First-principles data

Q: What does hybrid DFT (HSE06) give for K3AgNi2F9 (C2/m)?
A: The theoretical minimum direct band gap is 2.02 eV.